Calculated properties

Cu substituting for Ni at the Σ3 (111)[1-10] symmetric tilt grain boundary in CsCl-type NiAl, one solute atom per 0.57 nm² / PBEsol (remark: not checked against measurements) / segregation energy from a substitutional site in bulk NiAl (negative if bound) (most stable site): -0.21 eV